InGaZnO4 (space group R3m) with 4% Sn substitution on the Zn sublattice (4.9×10²⁰ cm⁻³), crystalline, separate Ga and Zn layers, periodic dopants (q = 0), undoped r2SCAN cell, w/o SOC | LAK on r2SCAN geometries (remark: not checked against measurements) | Fermi level relative to the conduction band minimum of the undoped host at the same electron concentration with a jellium background 1.109 eV
BAs (F-43m) with Se on 3.12% of the As sites (1.1×10²¹ cm⁻³), periodic array of neutral dopants, at the undoped r2SCAN lattice, no spin-orbit coupling | LAK on r2SCAN geometries (remark: not checked against measurements) | height of the Fermi level above the conduction band bottom for rigid-band doping of the pure crystal to the same free-electron density 0.292 eV | D(E_F) for rigid bands of the pure host at matched electron density 6.6e+21 per eV per cm³
wurtzite CdSe (P6₃mc) with an In-for-Cd substitution of 6.25%, 1.1×10²¹ per cm³, periodic impurity array (q = 0), undoped r2SCAN+rVV10 latt. params., w/o SOC | LAK on r2SCAN geometries (remark: not checked against measurements; the Fermi level is uncertain) | height of the Fermi level above the conduction band bottom 1.299 eV
InGaZnO4:Br (R3m, 2.78% substitution on the O site, [Br] = 1.4×10²¹ cm⁻³), Ga/Zn layer-ordered crystal, charge-neutral dopants repeated periodically, Ga_1Zn_3-coordinated Cs site, cell at the pristine-host r2SCAN lattice, spin-orbit omitted | TASK on r2SCAN geometries (remark: not checked against measurements) | height of the Fermi level above the conduction band bottom 1.258 eV